Computed values

LaBiO2Te (space group I4mm), Ge substituting for Bi, 1 in 5 / PBEsol (remark: doubtful) / net magnetic moment of the simulation cell (spin only) 0.184 μ_B / max. atomic spin moment ms 0.033 μ_B
SrSnP₂O₈ (space group P3̄), point defect Hᵢ⁰, 36-atom simulation cell / optB86b-vdW / net magnetic moment of the simulation cell (spin only) 1 μ_B / max. atomic spin moment ms 0.433 μ_B
K3FeO2 (space group P41212), N substituting for O, 1 in 8 / TASK / net magnetic moment of the simulation cell (spin only) 13 μ_B / max. atomic spin moment ms 3.324 μ_B
ordered Zr₀.₇₅Ti₀.₂₅O₂ (space group I4̄2m), point defect V(Zr)⁰ (8-fold site), 24-atom simulation cell / PBEsol (remark: doubtful: the cell isn't fully relaxed) / net magnetic moment of the simulation cell (spin only) 4 μ_B / max. atomic spin moment ms 0.431 μ_B
HgZn3Se2Te2 (space group P3m1), In substituting for Zn (next to 4 Se), 1 in 12 / PBEsol (remark: doubtful: the moment doesn't fit the electron count, so bands are partly filled on this k-mesh) / net magnetic moment of the simulation cell (spin only) 0.556 μ_B / max. atomic spin moment ms 0.115 μ_B
RbSc₅Te₈ (space group C2/m), point defect V(Te)⁰ (site 1 of 4), 28-atom simulation cell / SCAN (remark: doubtful: the moment doesn't fit the electron count, so bands are partly filled on this k-mesh) / net magnetic moment of the simulation cell (spin only) 1.314 μ_B / max. atomic spin moment ms 0.199 μ_B
Na₂GeS₃ (space group P2₁/c), point defect As(S) (5-fold site), 1 in every 12 substituted / r2SCAN+D3(BJ) / net magnetic moment of the simulation cell (spin only) 1 μ_B / max. atomic spin moment ms 0.388 μ_B
ordered InTe₀.₅Se₀.₅ (space group P6̄m2), point defect As(Te), 25% As-doped / HSE06+D3(BJ) (remark: doubtful) / net magnetic moment of the simulation cell (spin only) 0.125 μ_B / max. atomic spin moment ms 0.030 μ_B
HfNb3O6 (space group R-3), As substituting for O (3-fold site), 1 in 24 / N12 / net magnetic moment of the simulation cell (spin only) 0.994 μ_B / max. atomic spin moment ms 0.214 μ_B
SnGe₆STe₆ (space group Cm), point defect V(Te)⁰ (site 5 of 6), 42-atom simulation cell / r²SCAN / net magnetic moment of the simulation cell (spin only) 0.000 μ_B / max. atomic spin moment ms 0.000 μ_B
alpha-quartz silica, point defect Na(Si), 11.1% Na-doped / r²SCAN (remark: doubtful: the cells may differ in a second way, such as a distortion that only some of them made, so their differences needn't come from the stated change) / net magnetic moment of the simulation cell (spin only) 1 μ_B / max. atomic spin moment ms 0.404 μ_B
D022 VPd₃, point defect In(Pd) (site 2 of 2), 1 in every 24 substituted / PBEsol (remark: doubtful) / net magnetic moment of the simulation cell (spin only) 5.401 μ_B